DFT results

| Formula | Symmetry | Functional | Remark | Net magnetic moment [μB per atom] |
|---|---|---|---|---|
| YFeCuGe2 | P2_1/m | PBEsol | the magnetic order is undecided | 0.00 |